Calculated properties

With r²SCAN with spin–orbit coupling, we obtain for C18H12Cl4 in P2_1/c, #14 a valence-band spin splitting of 0.00 meV, a valence-band spin-splitting constant of 0.00 eV Å, a spin splitting of the conduction band of 0.00 meV and a linear spin-splitting coefficient of the conduction band of 0.00 eV Å.
With r²SCAN with spin–orbit coupling, we obtain for C11H11N3O7 in P-1 a valence-band spin splitting of 0.00 meV, a valence-band spin-splitting constant of 0.00 eV Å, a spin splitting of the conduction band of 0.00 meV and a linear spin-splitting coefficient of the conduction band of 0.00 eV Å.
Calculations on PbTi2O6 in C2/m, #12 with r²SCAN with spin–orbit coupling yield a valence-band spin splitting of 0.00 meV, a valence-band spin-splitting constant of 0.00 eV Å, a spin splitting of the conduction band of 0.00 meV and a linear spin-splitting coefficient of the conduction band of 0.00 eV Å.
Calculations on LaHfNbO6 in P-31c with r²SCAN with spin–orbit coupling yield a valence-band spin splitting of 0.00 meV, a valence-band spin-splitting constant of 0.00 eV Å, a spin splitting of the conduction band of 0.00 meV and a linear spin-splitting coefficient of the conduction band of 0.00 eV Å.
With r²SCAN with spin–orbit coupling, we obtain for MgSn2Se4 in C2, #5 a valence-band spin splitting of 34 meV, a spin splitting of the conduction band of 0.00 meV and a linear spin-splitting coefficient of the conduction band of 0.06 eV Å.
Calculations on NaGaTeO5 in C2/c, #15 with r²SCAN with spin–orbit coupling yield a valence-band spin splitting of 0.00 meV, a valence-band spin-splitting constant of 0.00 eV Å, a spin splitting of the conduction band of 0.00 meV and a linear spin-splitting coefficient of the conduction band of 0.00 eV Å.
With r²SCAN with spin–orbit coupling, we obtain for Na2TlYF8 in Pmmm a valence-band spin splitting of 0.00 meV, a valence-band spin-splitting constant of 0.00 eV Å, a spin splitting of the conduction band of 0.00 meV and a linear spin-splitting coefficient of the conduction band of 0.00 eV Å.
With r²SCAN with spin–orbit coupling, we obtain for Rb2IF in P4/nmm, #129 a valence-band spin splitting of 0.00 meV, a valence-band spin-splitting constant of 0.00 eV Å, a spin splitting of the conduction band of 0.00 meV and a linear spin-splitting coefficient of the conduction band of 0.00 eV Å.
Calculations on CsRbLi4Sb2 in Pmm2 with r²SCAN with spin–orbit coupling yield a valence-band spin splitting of 0.00 meV, a spin splitting of the conduction band of 0.00 meV and a linear spin-splitting coefficient of the conduction band of 0.09 eV Å.
With r²SCAN with spin–orbit coupling, we obtain for BaCaSi in Pnma, #62 a valence-band spin splitting of 0.00 meV, a valence-band spin-splitting constant of 0.00 eV Å, a spin splitting of the conduction band of 0.00 meV and a linear spin-splitting coefficient of the conduction band of 0.00 eV Å.
Calculations on CsCuIF in P3m1, #156 with r²SCAN with spin–orbit coupling yield a valence-band spin splitting of 0.00 meV, a spin splitting of the conduction band of 0.00 meV and a linear spin-splitting coefficient of the conduction band of 0.07 eV Å.
With r²SCAN with spin–orbit coupling, we obtain for Rb4Cd2PbSn in Amm2, #38 a valence-band spin splitting of 4 meV, a valence-band spin-splitting constant of 0.20 eV Å, a spin splitting of the conduction band of 11 meV and a linear spin-splitting coefficient of the conduction band of 0.24 eV Å.